{"compound": "Ti2MoAu", "space_group": "P4/mmm", "method": "MACE-MPA-0 (machine-learned potential)", "stiffness matrix element C44 [GPa]": 54.41, "Poisson's ratio (Voigt–Reuss–Hill average)": 0.321, "longitudinal wave speed cL in a polycrystal [km s⁻¹]": 4.936, "aggregate shear-wave velocity VS [km s⁻¹]": 2.534, "Debye temperature from elastic constants [K]": 332.6}